Calculated properties

- BaLu2CuO5 (Pnma): DFT-r2SCAN C11 256 GPa, C12 79.6 GPa, C13 103 GPa, C22 319 GPa, C23 69.7 GPa, C33 204 GPa
- Mo₂Zn₃O₉ (P2₁/m): DFT-r2SCAN C46 2.1 GPa
- ordered Mg₀.₅Cd₀.₅S (Cm): DFT-r2SCAN C44 25.2 GPa, C55 20.4 GPa, C66 13.9 GPa, C15 3.1 GPa, C25 6.9 GPa, C35 -10.4 GPa
- Nb (niobium) (P6₃/mmc): DFT-r2SCAN C11 238 GPa, C12 157 GPa, C13 133 GPa, C33 254 GPa, C44 43.7 GPa